{"formula": "AlB3N4", "sg": "Imm2", "case": "at 3 GPa", "xc": "r2SCAN+rVV10", "computed smallest direct gap [eV]": 3.221}
{"formula": "ordered PtSe₀.₂₅S₁.₇₅", "case": "2D form, isotropic in-plane strain of +0.5%", "xc": "r2SCAN meta-GGA", "electron effective mass m* [m₀]": 0.79}